Compound, Space group, Case, Functional, Remark, Result
alpha-quartz silicon(IV) oxide, "P3_221, trigonal", "complex of F incorporated on the O sublattice and F incorporated on the O sublattice (FO–FO), energetically preferred configuration in each charge state", HSE06 hybrid DFT, the pair may not be bound; not checked against measurements, "min eig(P_ij), elastic dipole tensor, q = -2, E_F − E_VBM = 0 (positive for expansion) -11.3 eV; intermediate principal value of the elastic dipole tensor (positive = expansive) for charge state -2, Fermi level at the VBM -2.0 eV; most positive principal value of the elastic dipole tensor for charge state -2, Fermi level pinned at the VBM (positive for an expansive defect) 6.3 eV"
amorphous In-Zn oxide (In:Zn = 1:3), -, "O atom (neighbours Zn at 1.93 Å (which has 4 O), Zn at 1.98 Å (4 O), Zn at 2.00 Å (5 O), Zn at 2.18 Å (5 O)), defect-free, quenched sample 2, 1 eV broadening, energy scale calibrated to ZnO's measured peak", r²SCAN with half a core hole, not checked against measurements; a learned potential made the glass, "σ_peak (O K-edge absorption, 1st of 2 peaks) 0.93 Mb; peak absorption cross section at the oxygen K edge (2nd peak out of 2) 1.18 Mb"